Computed values

[PBEsol] Cd3Au4La in P4/mmm: electronic density of states near the Fermi level (within about 0.2 eV) = 0.406 states/eV per atom
[rSCAN] rock-salt zinc selenide: electronic density of states near the Fermi level (within about 0.2 eV) = 0.264 states/eV per atom, mean Fermi speed = 4.377 10⁵ m/s
[LDA] Zn3CdSe2Te2 in R3m: electronic density of states near the Fermi level (within about 0.2 eV) = 0.334 states/eV per atom
[HISS] HfTiW2Si2 in Amm2: electronic density of states near the Fermi level (within about 0.2 eV) = 0.309 states/eV per atom
[PBEsol] DyAuPb in F-43m: electronic density of states near the Fermi level (within about 0.2 eV) = 2.880 states/eV per atom, mean Fermi speed = 0.550 10⁵ m/s, spin polarization P close to the Fermi level = -91.87 %, maximum spin magnetic moment on a single atom = 4.705 Bohr magnetons
[LDA] VW2Se4Te2 in P3m1: electronic density of states near the Fermi level (within about 0.2 eV) = 0.434 states/eV per atom, spin polarization P close to the Fermi level = -2.66 %, maximum spin magnetic moment on a single atom = 0.378 Bohr magnetons
[r2SCAN+D3(BJ)] MoVS2Se2 in R3m: electronic density of states near the Fermi level (within about 0.2 eV) = 0.163 states/eV per atom, spin polarization P close to the Fermi level = -63.44 %, maximum spin magnetic moment on a single atom = 1.013 Bohr magnetons
[HSE06] Cd4CuAg in C2/m: electronic density of states near the Fermi level (within about 0.2 eV) = 0.193 states/eV per atom